crystal & space group & case & functional & remark & result \\
\hline
tetragonal CuZn$_{2}$Al & I$\bar{4}$m2 & - & DFT-r2SCAN & - & formation energy -0.03 eV per atom \\
tetragonal IrRh$_{2}$Pt & I$\bar{4}$m2 & - & RPA@r2SCAN & - & formation energy 0.00 eV per atom \\
triclinic ZnIn$_{3}$SbTe$_{4}$ & P1 & - & DFT-HSE06 & - & formation energy -0.44 eV per atom \\
tetragonal Mg1 Sm2 Y1 & No. 99 & - & PET-OMat-S (machine-learned potential) & - & min. optical phonon freq. at Γ (imag. as negative) 75.00 cm-1 \\
tetragonal CoGa$_{2}$Se$_{4}$ & I$\bar{4}$2m & +0.75% biaxial strain parallel to (001) & PET-OMat-S+D3(BJ) (machine-learned potential) & - & largest normal-mode wavenumber at the simulation cell's Brillouin-zone center 275.3 cm-1; ΔE vs. the undeformed cell 0.530 meV per atom; average in-plane normal stress (+ tensile, − compressive) 0.494 GPa \\
BaGa2Sb & P4mm & - & DFT-r2SCAN & - & formation energy -0.51 eV per atom \\
monoclinic CdBr$_{3}$ & C2 & - & DFT-PBEsol & doubtful & lattice constant c 8.951 Å \\
monoclinic Ge₄SSeTe₂ & Pm & - & DFT-r2SCAN & doubtful: it includes the strain energy of another functional's geometry & formation energy -0.09 eV per atom \\